Computed values

With r²SCAN, we obtain for HfZrSn2As2 (P4mm) a DOS within ~0.2 eV of EF of 0.408 states/eV per atom. With LDA, we obtain for Cr1 O2 (R3m) (constrained to the MoO2 lattice) a DOS within ~0.2 eV of EF of 0.316 states/eV per atom and an average electron speed at the Fermi level of 2.279 10⁵ m/s. With SOGGA11, we obtain for corundum-type Ti2O3 (R-3c) (uniaxial strain ∥ [1-100]: +3%) a DOS within ~0.2 eV of EF of 0.493 states/eV per atom. With r²SCAN, we obtain for BaLaMn2S5 (P4/mmm) (+1.5% biaxial strain in the (001) plane, other dimensions held) a DOS within ~0.2 eV of EF of 0.148 states/eV per atom, a spin polarisation in the vicinity of the Fermi level of 97.15 % and a largest local spin magnetic moment μ_spin of 3.978 μB. With BEEF-vdW, we obtain for Al3 Co1 Cu2 Li1 Sc1 Ta1 (Pm) a DOS within ~0.2 eV of EF of 0.759 states/eV per atom. With LDA, we obtain for Ir6 Mo1 Nb1 (P-6m2) (+2.4% [1-100] uniaxial strain, lateral dimensions fixed) (remark: doubtful: the average over energy may be far from the value at the Fermi level itself, and can even change the other way) a DOS within ~0.2 eV of EF of 0.510 states/eV per atom. With r²SCAN, we obtain for RhAu (I41/amd) a DOS within ~0.2 eV of EF of 0.717 states/eV per atom, an average electron speed at the Fermi level of 4.441 10⁵ m/s, a spin polarisation in the vicinity of the Fermi level of -52.99 % and a largest local spin magnetic moment μ_spin of 1.064 μB. With PBEsol, we obtain for Ir1 Mo2 Pt5 (Amm2) (ε_biax = +2% in the (001) plane) a DOS within ~0.2 eV of EF of 0.806 states/eV per atom, an energy relative to the unstrained structure of 17.74 meV atom⁻¹ and a mean in-plane normal stress in the tension-positive convention of 9.425 GPa.